Calculated properties

HSE06+D3 predicts that Tl3SbTeS2 (P212121) has a magnetic moment of 0.00 μ_B/atom. r²SCAN gives NaYTe2 (R-3m) a crystal density of 4.80 g cm⁻³, an energy above the convex hull of competing phases of -103 meV atom⁻¹ and a cohesive energy (E_coh) of 4.02 eV atom⁻¹. r2SCAN predicts that Be-doped BP (10^19 cm⁻³) grown at 975 °C with an anion share of 0.5 (remark: in holes, at the solubility limit) has a log10 of the doping limit in cm⁻³ of 18.62. r²SCAN gives Y2ThGe2 (P4/mbm) an enthalpy of formation of -0.77 eV atom⁻¹.